First-principles data

r²SCAN+rVV10 predicts that the band of the Si-O stretch of OH bonded to Si (mixed with the motion of the slab's own bonds; bend of OH bonded to Si; 7 modes per cell) at the reacting site after the step O-H* + RuCpEt(CO)2 → O-Ru(C5H5)(CO)2* + C2H6 on α-cristobalite SiO2(101) with 4.9 single silanols per nm² (1.6 nm² cell) (remark: such values missed their lab check in r2SCAN+rVV10; the product may have lower forms) has an intensity-weighted mean harmonic frequency of 923 1/cm and a harmonic vibrational frequency upon H-to-D isotopic substitution of 893 1/cm.